Calculations on the (110) surface of MgLa2Al (space group P4/mmm) (5.3 Å film) with GGA-PBEsol yield a work function Φ of 3.3 eV.
Calculations on the (100) surface plane of SrAuCuSi<sub>2</sub> (strontium gold copper silicide) (space group I-4m2, #119) (t<sub>film</sub> = 6.4 Å) with r2SCAN+SOC yield a work function Φ of 3.8 eV.
With HSE06, we obtain for a (101) thin film of Nb<sub>2</sub>Cu intermetallic (roughly 8 Å in thickness, outermost Cu sites occupied by Ag) a work function Φ of 4.1 eV.
With rMS-RPBEl, we obtain for the (100) surface plane of LaSc<sub>2</sub>Ga<sub>2</sub> intermetallic (space group I4/mmm, #139) (t<sub>film</sub> = 8.8 Å) a work function Φ of 2.9 eV.
With LDA, we obtain for the (010) surface of Y2ScZr3N6 (space group C2/m) (4.9 Å film) a work function Φ of 3.0 eV.
With GGA-PBEsol, we obtain for the (100) surface of TaRhCoZn (space group I-4m2) (6.0 Å film) a work function Φ of 4.6 eV.
With GGA-PBEsol, we obtain for the (010) surface plane of PdNiSn<sub>4</sub> intermetallic (space group P2<sub>1</sub>/c, #14) (t<sub>film</sub> = 7.0 Å) (remark: doubtful: the cells may differ in a second way, such as a distortion that only some of them made, so their differences needn't come from the stated change) a work function Φ of 4.2 eV.
Calculations on the (10-10) surface plane of AuNiBi<sub>2</sub> intermetallic (space group P-3m1, #164) (t<sub>film</sub> = 15.0 Å) with vdW-DF3-opt1 yield a work function Φ of 4.3 eV.
Calculations on a (110)-oriented Fe1 Lu1 N1 O1 surface (space group P4/mmm, #123) (t<sub>film</sub> = 9.2 Å) with GGA-PBEsol yield a work function Φ of 3.1 eV.
With GGA-PBEsol, we obtain for the (10-10) surface plane of WCo<sub>5</sub> intermetallic (space group P-62m, #189) (t<sub>film</sub> = 3.8 Å) a work function Φ of 4.7 eV.
With LDA, we obtain for the (100) surface plane of PdAl<sub>3</sub> intermetallic (space group Pnma, #62) (t<sub>film</sub> = 13.4 Å) a work function Φ of 4.1 eV.
With r²SCAN, we obtain for the (010) surface plane of MoCoGe<sub>4</sub> (molybdenum cobalt germanide) (space group Pmc2<sub>1</sub>, #26) (t<sub>film</sub> = 16.1 Å) (remark: doubtful: the cells may differ in a second way, such as a distortion that only some of them made, so their differences needn't come from the stated change) a work function Φ of 4.3 eV.
With r²SCAN, we obtain for a (11-20)-oriented Ba1 Mo1 O6 Sb1 surface (space group P312, #149) (t<sub>film</sub> = 5.4 Å) a work function Φ of 5.3 eV.
Calculations on a freestanding sheet of NbSe<sub>5</sub> (niobium selenide) (space group Cmcm, #63) (2L) with BEEF-vdW (remark: doubtful) yield a work function Φ of 4.5 eV.
Calculations on the (110) surface plane of Fe<sub>2</sub>PtPdNi<sub>2</sub> intermetallic (space group P4/mmm, #123) (t<sub>film</sub> = 7.4 Å) with HSE06 (remark: doubtful) yield a work function Φ of 4.5 eV.
With GGA-PBEsol, we obtain for a neutral missing antimony atom (V<sub>Sb</sub>) in a sheet of Al3 Ga1 N3 Sb1 (32-atom simulation cell) (remark: doubtful) a work function Φ of 4.4 eV.
With GGA-PBEsol, we obtain for the (100) surface of ScPdCu (space group Cmcm) (6.4 Å film) a work function Φ of 4.2 eV.
With r2SCAN+SOC, we obtain for the (001) surface plane of TaRu<sub>2</sub> intermetallic (space group I4<sub>1</sub>/amd, #141) (t<sub>film</sub> = 12.0 Å) a work function Φ of 4.9 eV.
Calculations on the (10-10) surface plane of PdNiGe (palladium nickel germanide) (space group P-62m, #189) (t<sub>film</sub> = 21.5 Å) with r²SCAN yield a work function Φ of 4.7 eV.
Calculations on the (100) surface plane of Ag<sub>7</sub>Cu<sub>2</sub> intermetallic (space group P-1, #2) (t<sub>film</sub> = 19.2 Å) with GGA-PBEsol (remark: doubtful: a label or description may not fit the structure that was computed) yield a work function Φ of 4.3 eV.
Calculations on the (110) surface plane of BaSr<sub>3</sub>Zn<sub>2</sub> intermetallic (space group C2/m, #12) (t<sub>film</sub> = 8.6 Å) with GGA-PBEsol yield a work function Φ of 2.6 eV.
With r²SCAN, we obtain for the (11-20) surface of Co3Al (space group P-6m2) (6.4 Å film) a work function Φ of 4.4 eV.
With GAM, we obtain for the (001) surface plane of HfZr<sub>2</sub> intermetallic (space group Cmcm, #63) (t<sub>film</sub> = 12.7 Å) a work function Φ of 4.1 eV.
With GGA-PBEsol, we obtain for the (001) surface of Ta4NbC4 (space group I4/m) (8.9 Å film) a work function Φ of 3.8 eV.
With r²SCAN, we obtain for the (100) surface plane of SrRuIrSi<sub>2</sub> (strontium ruthenium iridium silicide) (space group I-4m2, #119) (t<sub>film</sub> = 6.2 Å) a work function Φ of 3.9 eV.
Calculations on the (10-11) surface of Au2Sn3 (space group R-3c) (11.7 Å film) with HISS yield a work function Φ of 4.6 eV.
With HSE06, we obtain for the (100) surface of MgScHf (space group P4/nmm) (11.1 Å film) a work function Φ of 3.2 eV.
Calculations on the (110) surface of Sc2NbZn (space group P4/mmm) (8.7 Å film) with GGA-PBEsol yield a work function Φ of 3.8 eV.
With HSE06+D3(BJ), we obtain for a freestanding sheet of Br1 Cl1 Th1 (space group P2<sub>1</sub>/m, #11) (number of layers: 1) a work function Φ of 4.7 eV.
Calculations on the (101) surface plane of Ti<sub>3</sub>Cu<sub>2</sub>Ga intermetallic (space group P4/mmm, #123) (t<sub>film</sub> = 10.8 Å) with vdW-DF3-opt1 yield a work function Φ of 4.2 eV.
Calculations on the (110) surface plane of TiAu<sub>2</sub>Al intermetallic (space group Fm-3m, #225) (t<sub>film</sub> = 4.5 Å) with GGA-PBEsol yield a work function Φ of 4.5 eV.
With r²SCAN, we obtain for a (110)-oriented fluorite protactinium(IV) oxide surface (t<sub>film</sub> = 9.5 Å) a work function Φ of 2.1 eV.